Calculated properties

We ran r2SCAN on Ag2Zn3 (C2/m) and found that its volume-normalised absorption cross-section of a small spherical particle in water over 400–700 nm is 14 μm²/μm³ and its volume-normalised absorption cross-section of a small spherical particle in water over 700–1350 nm is 2.7 μm²/μm³.